## Ca2Cu3Ga2 in C2/m
r2SCAN results
Ga NQCC (absolute value): 12.6 MHz
frequency of the uppermost Ga NQR line: 6.46 MHz